Simulation summary

At the PBE level, t-ZrO2 shows an energy relative to the fluorite phase of -34.11 meV per atom.